Computed values

V_{Au}× in orthorhombic NaLiAu₂Ge₂ [Imm2] (24-atom cell, from the pure elements) was studied in r2SCAN (remark: doubtful: it includes the strain energy of another functional's geometry), where its ΔEf equals 1.28 eV.
A neutral Pd vacancy in Lu2Pd2Pb [P4/mbm] (30-atom cell, from the pure elements) was studied in PET-OMat-S (machine-learned potential), where its ΔEf equals 1.72 eV.
Within MS2, Oᵢ× in rhombohedral InAl₃O₆ [R3] (40-atom cell, from the pure elements) (remark: doubtful: it includes the strain energy of another functional's geometry) is found to have a ΔEf of 2.03 eV.
Within PBEsol, Oᵢ× in trigonal In₂AlSb₂As [P3m1] (24-atom cell, from the pure elements) is found to have a ΔEf of -2.19 eV.
Within PET-MAD-S 1.6+D3(BJ) (machine-learned potential), V_{Se}× in trigonal Al₄SeS₃ [P3m1] (32-atom cell, from the pure elements) is found to have a ΔEf of 3.27 eV.
Within RPBE, W_{Ru}× (site 2 of 2) in hexagonal WMoRu₆ [P6̄m2] (24-atom cell, from the pure elements) (remark: doubtful: it includes the strain energy of another functional's geometry) is found to have a ΔEf of 0.53 eV.
Bi_{Se}× (next to 3 Bi) in a sheet of BiSbSe₃ (under +1.5% of biaxial strain in its plane, 35-atom cell, from the pure elements) was studied in MACE-MPA-0 (machine-learned potential), where its ΔEf equals 1.09 eV.
Within PET-MAD-S 1.6+D3(BJ) (machine-learned potential), Bi_{Sb}× (site 1 of 3) in triclinic BiSb₃Se₂Te₄ [P1] (30-atom cell, from the pure elements) is found to have a ΔEf of -0.38 eV.